Simulation summary

Q: What does r²SCAN give for a (100) film of BaPtGa3 (about 11 Å thick, with Al for the outermost Ga)?
A: The work function is 3.6 eV.

Q: What does WC give for AgBa4Ca(110) surface (space group P4/mmm) (thickness t = 5.8 Å)?
A: The work function is 0.8 eV.

Task: estimate the HISS result for the (110) surface of RuRh2Ga3 (space group P4/mmm) (8.5 Å film) (remark: doubtful).
Answer: work function 4.8 eV

Task: estimate the vdW-DF-cx result for a thin (100)-oriented layer of Ni6Sc2Si (approximately 8 Å thick, indexed in the ordered unit cell, with Co on the outermost Ni sites).
Answer: work function 3.7 eV

Q: What does HSE06+D3(BJ) give for a 2D form of Se4SnV (space group C2/m) (2-layer-thick film) (remark: doubtful: this k-mesh is coarse for a metal)?
A: The work function is 6.1 eV.

Task: estimate the SG4 result for a (100) film of PdCu3 (about 7 Å thick, with Cd for the outermost Cu).
Answer: work function 3.9 eV

Q: What does HSE give for a (11-20) film of TaNi2P2 (about 15 Å thick (on the ordered crystal's own axes), with Ru for the outermost Ni)?
A: The work function is 4.7 eV.

Q: What does HSE give for GaIr2Zn(110) surface (space group P4/mmm) (thickness t = 6.4 Å)?
A: The work function is 4.9 eV.

Q: What does GGA-PBEsol give for AlBaPdSi2(100) surface (space group I-4m2) (thickness t = 4.3 Å)?
A: The work function is 3.4 eV.

Q: What does GGA-PBEsol give for Mg3PtSi2Y3(10-10) surface (space group P-62m) (thickness t = 12.4 Å)?
A: The work function is 3.0 eV.

Q: What does r²SCAN give for FePdSi2Y(100) surface (space group I-4m2) (thickness t = 9.9 Å) (remark: doubtful)?
A: The work function is 4.2 eV.

Task: estimate the r²SCAN result for Ir2Ta(010) surface (space group Cmmm) (thickness t = 6.0 Å).
Answer: work function 5.0 eV

Task: estimate the LDA result for Ir2Ti(100) surface (space group Cmmm) (thickness t = 7.7 Å).
Answer: work function 4.5 eV

Task: estimate the GGA-PBEsol result for GaLaNi2(10-10) surface (space group R-3m) (thickness t = 12.0 Å).
Answer: work function 3.7 eV

Task: estimate the r²SCAN+SOC result for Ag2Au2Mg3(0001) surface (space group R-3m) (thickness t = 13.4 Å).
Answer: work function 3.8 eV

Q: What does r²SCAN give for the (10-10) surface of Y3Ni2CuAl3 (space group P-62m) (18.1 Å film)?
A: The work function is 3.0 eV.

Q: What does GGA-PBEsol give for a thin (10-10)-oriented layer of AlMn2O6 (approximately 8 Å thick, indexed in the ordered unit cell, with Zn on the outermost Mn sites)?
A: The work function is 6.2 eV.

Task: estimate the r²SCAN result for Pd2PtSn2(100) surface (space group Cmc2_1) (thickness t = 8.6 Å).
Answer: work function 4.6 eV

Q: What does HSE give for a thin (001)-oriented layer of Au2Cu2PdZn2 (approximately 12 Å thick, indexed in the ordered unit cell, with Cd on the outermost Au sites)?
A: The work function is 3.9 eV.

Task: estimate the GGA-PBEsol result for the (100) surface of MgLaRhSi2 (space group I-4m2) (4.1 Å film).
Answer: work function 3.1 eV

Task: estimate the GGA-PBEsol result for a (110) film of NbPd2 (about 9 Å thick, with Ti for the outermost Nb).
Answer: work function 4.6 eV

Q: What does SCAN+rVV10 give for Ca2IrLa(001) surface (space group Pnma) (thickness t = 9.8 Å)?
A: The work function is 2.8 eV.

Q: What does LDA give for a thin (001)-oriented layer of Ga3Mg2Pd2 (ca. 12 Å thick, in the ordered crystal's own setting)?
A: The work function is 4.2 eV.

Task: estimate the r²SCAN result for C2Ga2Nb3V(11-20) surface (space group P3m1) (thickness t = 7.7 Å).
Answer: work function 3.6 eV